Computed values

crystal & symmetry & theory & result \\
\hline
Br1 Ce2 Cl1 O2 & #99 & r²SCAN+U & effective density of states at the valence band edge at room temperature 5.2e+20 cm⁻³; spacing between the uppermost valence band and the next one of like spin 0.08 eV; splitting between the highest spin-up and highest spin-down valence states 2.59 eV \\
Ag2 Mg1 Mn2 O6 & #148 & r²SCAN+U & effective density of states at the valence band edge at room temperature 2.9e+20 cm⁻³; spacing between the uppermost valence band and the next one of like spin 0.19 eV; splitting between the highest spin-up and highest spin-down valence states 0.23 eV \\
CsMn2Br6 & C2/m & r²SCAN+U+rVV10 & effective density of states at the valence band edge at room temperature 4.7e+20 cm⁻³; spacing between the uppermost valence band and the next one of like spin 0.00 eV; splitting between the highest spin-up and highest spin-down valence states 0.62 eV \\
CuIrF6 & C2/c & r2SCAN meta-GGA & effective density of states at the valence band edge at room temperature 1.2e+21 cm⁻³; spacing between the uppermost valence band and the next one of like spin 0.00 eV; splitting between the highest spin-up and highest spin-down valence states 0.34 eV \\
Cs2Zn3PuF12 & R-3m & r2SCAN meta-GGA & effective density of states at the valence band edge at room temperature 1.4e+20 cm⁻³; spacing between the uppermost valence band and the next one of like spin 0.72 eV; splitting between the highest spin-up and highest spin-down valence states 0.00 eV \\
As1 Cl6 Co1 Tl1 & #149 & r²SCAN+U+rVV10 & effective density of states at the valence band edge at room temperature 2.9e+19 cm⁻³; spacing between the uppermost valence band and the next one of like spin 0.84 eV; splitting between the highest spin-up and highest spin-down valence states 0.12 eV \\
Gd1 O6 Rb3 Sb2 & #164 & r2SCAN meta-GGA & effective density of states at the valence band edge at room temperature 1.3e+19 cm⁻³; spacing between the uppermost valence band and the next one of like spin 0.77 eV; splitting between the highest spin-up and highest spin-down valence states 0.19 eV \\
C$_{10}$H$_{18}$CuN$_{4}$O$_{14}$P$_{4}$ & #2 & r²SCAN+rVV10 & effective density of states at the valence band edge at room temperature 3.5e+20 cm⁻³; spacing between the uppermost valence band and the next one of like spin 0.10 eV; splitting between the highest spin-up and highest spin-down valence states 0.10 eV \\
Cu2 Gd2 O2 Se1 Te1 & #99 & r2SCAN meta-GGA & effective density of states at the valence band edge at room temperature 8.6e+19 cm⁻³; spacing between the uppermost valence band and the next one of like spin 0.00 eV; splitting between the highest spin-up and highest spin-down valence states 0.01 eV \\
Ba1 Ni1 O6 Pu1 & #14 & r²SCAN+U & effective density of states at the valence band edge at room temperature 5.4e+20 cm⁻³; spacing between the uppermost valence band and the next one of like spin 0.00 eV; splitting between the highest spin-up and highest spin-down valence states 0.17 eV \\
Na3 Pa1 Te6 V2 & #12 & r²SCAN+rVV10 & effective density of states at the valence band edge at room temperature 6.6e+20 cm⁻³; spacing between the uppermost valence band and the next one of like spin 0.00 eV; splitting between the highest spin-up and highest spin-down valence states 0.49 eV \\
Mn1 Na3 Np2 Se6 & #12 & r²SCAN+rVV10 & effective density of states at the valence band edge at room temperature 1.2e+20 cm⁻³; spacing between the uppermost valence band and the next one of like spin 0.11 eV; splitting between the highest spin-up and highest spin-down valence states 1.28 eV \\
F6 Na1 Os1 Tl1 & #149 & r2SCAN meta-GGA & effective density of states at the valence band edge at room temperature 1.4e+21 cm⁻³; spacing between the uppermost valence band and the next one of like spin 2.68 eV; splitting between the highest spin-up and highest spin-down valence states 0.61 eV \\
F1 O1 V1 & #4 & r²SCAN+U & effective density of states at the valence band edge at room temperature 2e+20 cm⁻³; spacing between the uppermost valence band and the next one of like spin 0.07 eV; splitting between the highest spin-up and highest spin-down valence states 2.35 eV \\
Hg1 I6 Np1 V1 & #149 & r²SCAN+U+rVV10 & effective density of states at the valence band edge at room temperature 8.3e+18 cm⁻³; spacing between the uppermost valence band and the next one of like spin 0.98 eV; splitting between the highest spin-up and highest spin-down valence states 0.17 eV \\
Am1 Br3 K1 & #63 & r²SCAN+rVV10 & effective density of states at the valence band edge at room temperature 6.1e+20 cm⁻³; spacing between the uppermost valence band and the next one of like spin 0.00 eV \\